We ran PBE on Cd4SSe3 [Cm] and found that its lattice constant a is 16.03 Å, its lattice constant b is 4.340 Å, its lattice constant c is 7.515 Å, its density is 5.167 g/cm³, its mean distance to the nearest neighbour is 2.630 Å and its β of the conventional cell is 118.0 °.